Calculated properties

transition-state theory on rev-vdW-DF2//r2SCAN+rVV10 predicts that butylsilane adsorbed on clean TiN(100) (lateral cell area 1.16 nm², under 10 Pa of gas) (remark: not checked against measurements) has a log10 of the equilibrium fractional coverage by the intact molecule at 250 °C, ignoring reactions of -6.8.
transition-state theory on HSE06-D3(BJ)//r2SCAN+rVV10 predicts that MoOCl4 adsorbed on methylated amorphous SiO2 with 2.8 × 10¹⁴ Si-CH3/cm² and 1.4 × 10¹⁴ OH/cm² (SiOCH model) (lateral cell area 1.45 nm², under 10 Pa of gas) (remark: not checked against measurements; one patch of a glass that a learned potential made; the slab may have a lower form) has a log10 of the equilibrium fractional coverage by the intact molecule at 250 °C, ignoring reactions of -5.7.
transition-state theory on optB88-vdW//r2SCAN+rVV10 predicts that MoCl5 adsorbed on a full inhibitor layer of benzotriazole (bound by benzotriazole + OH* → C6H4N3* + H2O; 3.6 per nm²) on amorphous Al2O3 with 7.2 OH per nm² (1.11 nm² cell, gas at 10 Pa) (remark: not checked against measurements; one patch of a glass that a learned potential made; the slab has a lower form; with estimated vibrations) has a log10 of the equilibrium fractional coverage by the intact molecule at 400 °C, ignoring reactions of -7.1.
transition-state theory on r2SCAN+rVV10 gives tetrakis(dimethylamido)hafnium adsorbed on a full inhibitor layer of methoxytrimethylsilane (bound by SiMe3(OMe) + H* → SiC3H9* + CH4O; 2.5 per nm²) on a-HfO2 (6.7 OH/nm²) (lateral cell area 1.19 nm², under 10 Pa of gas) (remark: not checked against measurements; one patch of a glass that a learned potential made; with estimated vibrations) a log10 of the equilibrium fractional coverage by the intact molecule at 250 °C, ignoring reactions of -7.5.
transition-state theory on rev-vdW-DF2//r2SCAN+rVV10 gives HfCl4 adsorbed on a full inhibitor layer of (dimethylamino)trimethylsilane (bound by SiMe3(NMe2) → SiC5H14N* + ½ H2; 1.9 per nm²) on bare Ru(0001) (1.57 nm² cell, gas at 10 Pa) (remark: not checked against measurements; it binds more strongly between the inhibitors; rates may be too high at low temperature; with estimated vibrations) a log10 of the equilibrium fractional coverage by the intact molecule at 250 °C, ignoring reactions of -10.1.
transition-state theory on optB88-vdW//r2SCAN+rVV10 predicts that HfCl4 adsorbed on a full inhibitor layer of aniline (bound by aniline + OH* → C6H6N* + H2O; 4.2 per nm²) on Cu2O(100) with 5.6 bridging OH per nm² (a model of copper's native oxide) (1.43 nm² cell, gas at 10 Pa) (remark: not checked against measurements; the adsorbed precursor has a lower state, perhaps behind a barrier; with estimated vibrations) has a log10 of the equilibrium fractional coverage by the intact molecule at 250 °C, ignoring reactions of -8.3.
transition-state theory on optB88-vdW//r2SCAN+rVV10 predicts that H2 adsorbed on a full inhibitor layer of (dimethylamino)trimethylsilane (bound by SiMe3(NMe2) + H* → SiC3H9* + C2H7N; 2.7 per nm²) on amorphous WO3 with 4.1 OH per nm² (a model of tungsten's native oxide) (1.46 nm² cell, gas at 10 Pa) (remark: r2SCAN+rVV10 missed its lab check on layers' densities and losses; one patch of a glass that a learned potential made) has a log10 of the equilibrium fractional coverage by the intact molecule at 250 °C, ignoring reactions of -7.5.
transition-state theory on r2SCAN+rVV10 predicts that triethylaluminium adsorbed on W (110), bare (lateral cell area 1.13 nm², under 10 Pa of gas) (remark: a lower, reacted state exists) has a log10 of the equilibrium fractional coverage by the intact molecule at 250 °C, ignoring reactions of 0.0.
transition-state theory on r2SCAN+rVV10 predicts that bis(ethylcyclopentadienyl)ruthenium adsorbed on a full inhibitor layer of trimethoxy(propyl)silane (bound by Si(nPr)(OMe)3 + H* → SiC5H13O2* + CH4O; 1.6 per nm²), less one molecule per cell, on amorphous Ta2O5 with 4.7 OH per nm² (1.27 nm² cell, gas at 10 Pa) (remark: not checked against measurements; one patch of a glass that a learned potential made; the slab has a lower form; with estimated vibrations) has a log10 of the equilibrium fractional coverage by the intact molecule at 250 °C, ignoring reactions of -4.0.
transition-state theory on ωB97M-V//r2SCAN+rVV10 predicts that HfCl4 adsorbed on Si(100)-(2×1), with one OH and one H on each dimer, and every OH on the same side of the row (1.18 nm² cell, gas at 10 Pa) (remark: not checked against measurements) has a log10 of the equilibrium fractional coverage by the intact molecule at 250 °C, ignoring reactions of -0.7.
transition-state theory on rev-vdW-DF2//r2SCAN+rVV10 gives bis(cyclopentadienyl)ruthenium adsorbed on a full inhibitor layer of 3-hexyne (bound by hexyne → C6H9* + ½ H2; 2.7 per nm²) on bare Cu(111) (1.48 nm² cell, gas at 10 Pa) (remark: not checked against measurements; with estimated vibrations) a log10 of the equilibrium fractional coverage by the intact molecule at 250 °C, ignoring reactions of -8.3.
transition-state theory on r2SCAN+rVV10 predicts that H2O adsorbed on a full inhibitor layer of bis(dimethylamino)dimethylsilane (bound by SiMe2(NMe2)2 + H* → SiC4H12N* + C2H7N; 2.0 per nm²) on (0001) surface of β-Si3N4 with 6.0 OH and 6.0 NH groups per square nanometre (lateral cell area 1.50 nm², under 10 Pa of gas) (remark: this method missed its lab check on layers' densities and losses; the slab has a lower form) has a log10 of the equilibrium fractional coverage by the intact molecule at 250 °C, ignoring reactions of -8.9.
transition-state theory on HSE06-D3(BJ)//r2SCAN+rVV10 predicts that tetrakis(tert-butoxo)hafnium adsorbed on amorphous MoO3 with 4.1 OH/nm² (model of the native oxide on Mo) (lateral cell area 1.46 nm², under 10 Pa of gas) (remark: not checked against measurements; one patch of a glass that a learned potential made) has a log10 of the equilibrium fractional coverage by the intact molecule at 250 °C, ignoring reactions of -9.7.
transition-state theory on optB88-vdW//r2SCAN+rVV10 predicts that bis(ethylcyclopentadienyl)ruthenium adsorbed on a full inhibitor layer of acetylacetone (enol) (bound by Hacac + OH* → C5H7O2* + H2O; 2.0 per nm²), less one molecule per cell, on a-TiO2 (4.1 OH/nm²) (lateral cell area 1.46 nm², under 10 Pa of gas) (remark: not checked against measurements; one patch of a glass that a learned potential made; with estimated vibrations) has a log10 of the equilibrium fractional coverage by the intact molecule at 250 °C, ignoring reactions of -3.5.
transition-state theory on rev-vdW-DF2//r2SCAN+rVV10 gives methylsilane adsorbed on bare (100)-oriented Ge surface reconstructed into a p(2×2) pattern of tilted dimers (lateral cell area 1.28 nm², under 10 Pa of gas) (remark: this method missed its lab check on desorption) a log10 of the equilibrium fractional coverage by the intact molecule at 250 °C, ignoring reactions of -7.8.
transition-state theory on r2SCAN+rVV10 predicts that GeH4 adsorbed on Cl-terminated Si0.5Ge0.5(100)-(2×1) (one Cl per dimer atom) (lateral cell area 1.22 nm², under 10 Pa of gas) (remark: not checked against measurements; one random arrangement of the alloy) has a log10 of the equilibrium fractional coverage by the intact molecule at 250 °C, ignoring reactions of -8.6.
transition-state theory on r2SCAN+rVV10 predicts that MoCl5 adsorbed on a full inhibitor layer of 1-hexyne (bound by BuCCH → C6H9* + ½ H2; 5.9 per nm²) on bare Mo(110) (1.54 nm² cell, gas at 10 Pa) (remark: not checked against measurements; the adsorbed precursor is ionized, so this holds only at about one per cell; with estimated vibrations) has a log10 of the equilibrium fractional coverage by the intact molecule at 400 °C, ignoring reactions of -5.5.
transition-state theory on rev-vdW-DF2//r2SCAN+rVV10 predicts that MoO2Cl2 adsorbed on a full inhibitor layer of trimethoxy(propyl)silane (bound by Si(nPr)(OMe)3 → SiC5H13O2* + CH3O*; 1.3 per nm²), less one molecule per cell, on bare TiSi2 (C54) (001) (lateral cell area 1.57 nm², under 10 Pa of gas) (remark: not checked against measurements; the slab has a lower form; with estimated vibrations) has a log10 of the equilibrium fractional coverage by the intact molecule at 400 °C, ignoring reactions of 0.0.
transition-state theory on HSE06-D3(BJ)//r2SCAN+rVV10 predicts that methoxo(methyl)bis(methylcyclopentadienyl)hafnium adsorbed on hydroxylated m-ZrO2(-111) slab carrying 4.5 bridging OH per nm² (lateral cell area 1.33 nm², under 10 Pa of gas) (remark: not checked against measurements; includes a rearrangement of the surface) has a log10 of the equilibrium fractional coverage by the intact molecule at 250 °C, ignoring reactions of -0.5.